Computed values

With r²SCAN + harmonic transition-state theory, we obtain for oxygen vacancy near the interface of silicon (001) with Si$_{4}$O$_{5}$N$_{2}$ (1.3 Å into the Si from interface 2, total charge +1, reaction: Si-H-Si → Si-Si + H on a nearby anion) (remark: one path at one site in one model; only H's modes are counted; no tunnelling; not checked against measurements) a kinetic isotope effect on the forward rate, hydrogen over deuterium (at 125 °C) of 2.1 and a kinetic isotope effect on the forward rate, hydrogen over deuterium (at 400 °C) of 1.7.
With r²SCAN + harmonic transition-state theory, we obtain for an O vacancy close to the interface between SiO$_{2}$ and 4H-SiC(11$\bar{2}$0) (0.0 Å into the amorphous SiO2 from interface 1, total charge +1, reaction: Si-H-Si → Si-Si + H on a nearby anion) (remark: one path at one site in one model; only H's modes are counted; no tunnelling; not checked against measurements) a kinetic isotope effect on the forward rate, hydrogen over deuterium (at 125 °C) of 1.9, a kinetic isotope effect on the forward rate, hydrogen over deuterium (at 400 °C) of 1.6, a kinetic isotope effect on the reverse rate, hydrogen over deuterium (at 125 °C) of 3.8 and a kinetic isotope effect on the reverse rate, hydrogen over deuterium (at 400 °C) of 2.3.
Calculations on an intact Si–O bond near the interface between HfO$_{2}$ and Si(001) (0.4 Å into the Si from interface 1, the upper (001) face of Si against HfO2, total charge 0, reaction: Si-O + H2O → Si-OH + H-O) with r²SCAN + harmonic transition-state theory (remark: one path at one site in one model; the bonds that change differ from those named; only H's modes are counted, with one too many at the saddle; no tunnelling; not checked against measurements) yield a kinetic isotope effect on the forward rate, hydrogen over deuterium (at 125 °C) of 2.2, a kinetic isotope effect on the forward rate, hydrogen over deuterium (at 400 °C) of 1.6, a kinetic isotope effect on the reverse rate, hydrogen over deuterium (at 125 °C) of 1.5 and a kinetic isotope effect on the reverse rate, hydrogen over deuterium (at 400 °C) of 1.3.
Calculations on an O vacancy near the interface of Al2O3 on cation-terminated In0.5Ga0.5As(001) (0.0 Å into the amorphous Al2O3 from interface 2, the lower cation-terminated (001) face of In0.5Ga0.5As against Al2O3, total charge +1, reaction: H in the O vacancy → the vacancy + H on a nearby anion) with r²SCAN + harmonic transition-state theory (remark: one path at one site in one model; only H's modes are counted; no tunnelling; not checked against measurements) yield a kinetic isotope effect on the forward rate, hydrogen over deuterium (at 125 °C) of 2.0 and a kinetic isotope effect on the forward rate, hydrogen over deuterium (at 400 °C) of 1.6.